When an O atom (bonded to 1 In, 1 Ga and 1 Zn; 3.53 Å from the defect) at interstitial H (charge -1; as H on metal; nearest metals Zn at 1.7 Å, Zn at 1.9 Å, Zn at 2.1 Å, Ga at 2.7 Å and Zn at 2.7 Å) in reduced-density amorphous InGaZnO4 (ρ = 5.53 g cm⁻³) is calculated with HSE06 on r2SCAN geometries (remark: such values missed their lab check; a learned potential made the glass; usually not the lowest form at this charge), the quadrupole coupling C_Q of ¹⁷O is 4.63 MHz.